With PBEsol, we obtain for the Sc-Pd-Ag compound ScPdAg (Cmcm) ([010], [100] shear strain component = +3%) a DOS within ~0.2 eV of E_F of 0.482 states/eV per atom, an energy relative to the unstrained structure of 3.019 meV/atom and a σ_shear of 1.912 GPa.

With HSE06, we obtain for ZrNiSb (P63mc) (on the lattice of TiNiSb) a DOS within ~0.2 eV of E_F of 0.245 states/eV per atom.

With rVV10, we obtain for RuO2 (P42/mnm) (+3.6% shear strain between [110] and [001]) a DOS within ~0.2 eV of E_F of 0.619 states/eV per atom, an energy relative to the unstrained structure of 4.698 meV/atom and a σ_shear of 3.857 GPa.

With LDA, we obtain for PtPdSi4 (P4/mmm) a DOS within ~0.2 eV of E_F of 0.334 states/eV per atom.

Calculations on LaGe (Pnma) with r2SCAN yield a DOS within ~0.2 eV of E_F of 0.775 states/eV per atom.

Calculations on L12 Ni₃Pt (+2% equibiaxial strain in (110), other strain components zero) with AM05 yield a DOS within ~0.2 eV of E_F of 1.745 states/eV per atom, a mean Fermi speed of 2.422 10⁵ m/s, a spin polarisation of the electronic states near the Fermi level of -67.32 % and a maximum site-projected spin moment of 0.687 Bohr magnetons.

With optB88-vdW, we obtain for BaLu₂Se₃ (barium lutetium selenide) (P-3m1) a DOS within ~0.2 eV of E_F of 0.443 states/eV per atom, a G_H of 29.28 GPa, an aggregate Young's modulus Y (VRH) of 76.33 GPa, a second-order elastic constant C11 of 101.6 GPa, a second-order elastic constant C12 of 32.36 GPa and a second-order elastic constant C13 of 57.58 GPa.

With PBEsol, we obtain for InBSb₂ (P-4m2) a DOS within ~0.2 eV of E_F of 0.134 states/eV per atom, a G_H of 28.01 GPa, an aggregate Young's modulus Y (VRH) of 73.04 GPa, a second-order elastic constant C11 of 95.80 GPa, a second-order elastic constant C12 of 36.93 GPa and a second-order elastic constant C13 of 47.31 GPa.

Calculations on the Ca-In-La-Ga compound CaInLaGa (F-43m) with PBEsol yield a DOS within ~0.2 eV of E_F of 0.754 states/eV per atom, a mean Fermi speed of 4.761 10⁵ m/s, a G_H of 26.30 GPa, an aggregate Young's modulus Y (VRH) of 66.76 GPa, a second-order elastic constant C11 of 66.50 GPa and a second-order elastic constant C12 of 39.04 GPa.

Calculations on dimanganese phosphide (Mn₂P) (I4/mcm) with BLYP yield a DOS within ~0.2 eV of E_F of 1.242 states/eV per atom.

With r2SCAN, we obtain for the Nb-Ru-Co compound NbRuCo₂ (P4/mmm) ([001], [110] shear strain component = +1.5%) a DOS within ~0.2 eV of E_F of 0.905 states/eV per atom, a mean Fermi speed of 3.548 10⁵ m/s, an energy relative to the unstrained structure of 1.559 meV/atom and a σ_shear of 2.653 GPa.

Calculations on CuAu (P-3m1) (on the lattice of PtAu) with WC yield a DOS within ~0.2 eV of E_F of 0.314 states/eV per atom and a mean Fermi speed of 10.49 10⁵ m/s.